First-principles data

Task: estimate the DFT (PBEsol) result for Cs2TeBr6 (I4/mmm, tetragonal) (remark: without LO-TO splitting).
Answer: highest zone-center phonon 193 cm⁻¹

Task: estimate the DFT (PBEsol) result for AuTi2C (R3m, rhombohedral).
Answer: volume 13.5 Å³ per atom

Task: estimate the GW (G0W0 from r²SCAN) result for GaBNAs (P-6m2, hexagonal) (-1% biaxial strain in the (0001) plane).
Answer: calculated band gap 0.39 eV

Task: estimate the optB88-vdW result for VFeRhPt (Pmmm) (remark: doubtful).
Answer: density of states within about 0.2 eV of the Fermi level 0.564 states/eV per atom, mean Fermi velocity 3.604 10⁵ m/s, spin polarisation near the Fermi level -67.96 % and largest spin moment on one atom 2.684 μB

Q: What does DFT-LDA give for NiSi (Pmmn, orthorhombic) (+1.5% shear strain between [010] and [100])?
A: The lowest optical phonon at the zone centre (negative if imaginary) is 179.9 cm⁻¹.

Task: estimate the HSE06 hybrid DFT result for V2WTaC4 (P2/m, monoclinic).
Answer: density of states within about 0.2 eV of the Fermi level 0.337 states/eV per atom

Q: What does BEEF-vdW give for Pd4Ba4Te3Se (Imm2, orthorhombic)?
A: The density of states within about 0.4 eV of the Fermi level is 0.107 states/eV per atom.

Task: estimate the r2SCAN meta-GGA result for SnMg2SiN4 (I-42m, tetragonal) (-3% uniaxial strain along [100]).
Answer: static dielectric constant 8.9

Q: What does r2SCAN meta-GGA give for Ag2BaSiSe3S (Cm, monoclinic)?
A: The volume is 25.5 Å³ per atom.

Q: What does DFT-LDA give for Sr2CP2BrI (Cm, monoclinic)?
A: The electron effective mass is 1.56 electron masses.

Q: What does WC give for SnNa2GeBr6 (R3, rhombohedral) (remark: doubtful: it includes the strain energy of another functional's geometry)?
A: The formation energy is -1.12 eV per atom.

Task: estimate the HSE06 hybrid DFT result for Mg2Si2As3P (C2).
Answer: calculated band gap 1.86 eV